crystal; symmetry; case; theory; remark; result
cubic TiMnCoGa; F-43m; -0.8% biaxial strain in the (001) plane; mTASK; -; "density of electronic states g(E) within roughly 0.2 eV on either side of the Fermi level 0.403 states/eV per atom; mean carrier speed at the Fermi energy 3.384 10⁵ m/s; spin polarization around the Fermi energy -4.00 %; largest atomic spin magnetic moment 3.892 μ_B"
tetragonal GdNb2Al4; I4/mmm; -; HISS; -; "density of electronic states g(E) within roughly 0.2 eV on either side of the Fermi level 0.419 states/eV per atom; spin polarization around the Fermi energy -11.87 %; largest atomic spin magnetic moment 7.112 μ_B"
orthorhombic NbV2As; Cmcm; on the lattice of NbV2P; MS1; -; density of electronic states g(E) within roughly 0.2 eV on either side of the Fermi level 0.549 states/eV per atom
orthorhombic GaB3P2Sb2; Amm2; -; HISS; -; density of electronic states g(E) within roughly 0.2 eV on either side of the Fermi level 0.033 states/eV per atom
YScNb3C4; Cm; -; HSE; -; density of electronic states g(E) within roughly 0.2 eV on either side of the Fermi level 0.254 states/eV per atom
tetragonal MnPt6In; P4/mmm; -; PBEsol+SOC; -; "density of electronic states g(E) within roughly 0.2 eV on either side of the Fermi level 0.780 states/eV per atom; largest atomic spin magnetic moment 3.597 μ_B; maximum absolute site-resolved orbital moment m_orb 0.029 μ_B"
rhombohedral Sb2Se3 (antimony selenide); R-3m; at 2 GPa; WC; doubtful; density of electronic states g(E) within roughly 0.2 eV on either side of the Fermi level 0.454 states/eV per atom
tetragonal CeLi2In; P4/mmm; +3% shear strain between [001] and [100]; GGA-PBEsol; -; "density of electronic states g(E) within roughly 0.2 eV on either side of the Fermi level 1.511 states/eV per atom; mean carrier speed at the Fermi energy 2.071 10⁵ m/s; elastic strain energy 1.867 meV atom⁻¹; shearing stress 0.972 GPa"